Formula & Space group & System & Functional & Remark & Result \\
\hline
open-framework Si (Si24) & - & Sb at a substitutional site (Sb_Si) & a hydrogen-like model (on r2SCAN's band mass) & a hydrogen-like estimate & EC − ED 0.03 eV; deepest defect level measured from the nearest band edge 0.03 eV \\
In4Te3 & Pnnm, #58 & Na at an interstitial site (Na_i) & a hydrogen-like model (on r2SCAN+rVV10's band mass) & a hydrogen-like estimate & EC − ED 0.00 eV; deepest defect level measured from the nearest band edge 0.00 eV \\
MgB9N & R-3m, #166 & P-on-N substitution (P_N) & r2SCAN, against HSE06's band edges & - & EC − ED 2.19 eV; deepest defect level measured from the nearest band edge 0.18 eV; defect emission peak energy 1.67 eV; classical barrier for nonradiative carrier capture 1.36 eV \\
MgSnAsP & I212121 & interstitial Ar & r2SCAN+rVV10, against HSE06's band edges & - & EC − ED 1.39 eV; deepest defect level measured from the nearest band edge 0.32 eV \\
MgIn2SnAs4 & I-42m, #121 & I at an interstitial site (I_i) & a hydrogen-like model (on r2SCAN+rVV10's band mass) & a hydrogen-like estimate & EC − ED 0.01 eV; deepest defect level measured from the nearest band edge 0.01 eV \\
CdZnSn2Sb4 & I-4 & interstitial Mg & a hydrogen-like model (on r2SCAN+rVV10's band mass) & a hydrogen-like estimate & EC − ED 0.00 eV; deepest defect level measured from the nearest band edge 0.01 eV \\
SrAu2O4 & I41/a & Mn on Sr's site & r2SCAN, against HSE06's band edges & - & EC − ED 2.25 eV; deepest defect level measured from the nearest band edge 1.01 eV \\
6H-SiC & P63mc & Rh on Si's site & r2SCAN, against HSE06's band edges & - & EC − ED 1.08 eV; acceptor transition level relative to the valence band maximum 2.34 eV; deepest defect level measured from the nearest band edge 1.08 eV \\
NbSe2Cl2 & P-1 & Hf on Nb's site & r2SCAN+rVV10, against HSE06's band edges & - & EC − ED 1.58 eV; acceptor transition level relative to the valence band maximum 1.58 eV; deepest defect level measured from the nearest band edge 0.29 eV \\
ordered CdSnSb0.5As1.5 & C2, #5 & Cl at an interstitial site (Cl_i) & a hydrogen-like model (on r2SCAN+rVV10's band mass) & a hydrogen-like estimate & EC − ED 0.00 eV; deepest defect level measured from the nearest band edge 0.00 eV \\
Li3PaS4 & P2/c, #13 & Hf-on-Pa substitution (Hf_Pa) & r2SCAN, against HSE06's band edges & - & EC − ED 1.83 eV; acceptor transition level relative to the valence band maximum 0.94 eV; defect emission peak energy 1.28 eV; classical barrier for nonradiative carrier capture 0.47 eV \\
ordered Ga0.25Al1.75O3 & R-3, #148 & Na at an interstitial site (Na_i) & r2SCAN, against HSE06's band edges & - & EC − ED 1.22 eV; deepest defect level measured from the nearest band edge 1.22 eV \\
α-GaTe & - & Cl at an interstitial site (Cl_i) & r2SCAN+rVV10, against HSE06's band edges & - & EC − ED 0.86 eV; acceptor transition level relative to the valence band maximum 0.82 eV; deepest defect level measured from the nearest band edge 0.82 eV \\
HP3-SiS2 & - & P-on-Si substitution (P_Si) & r2SCAN, against HSE06's band edges & - & EC − ED 1.55 eV; acceptor transition level relative to the valence band maximum 2.65 eV; deepest defect level measured from the nearest band edge 1.55 eV \\
GaN & - & Ti-on-Ga substitution (Ti_Ga) & r2SCAN, against HSE06's band edges & - & EC − ED 0.29 eV; deepest defect level measured from the nearest band edge 0.29 eV \\
In2WO6 & P212121, #19 & F at an interstitial site (F_i) & r2SCAN, against HSE06's band edges & - & EC − ED 2.18 eV; acceptor transition level relative to the valence band maximum 2.01 eV; deepest defect level measured from the nearest band edge 2.01 eV \\